{"compound": "gaseous Co(PF3)3", "system": "name: tris(trifluorophosphine)cobalt", "method": "ωB97X-D3(BJ)", "Co(center)–P(ligand) distance [angstrom]": 2.108, "smallest angle subtended at cobalt by two bonded phosphorus atoms [degrees]": 115, "largest P–Co–P bond angle [degrees]": 127}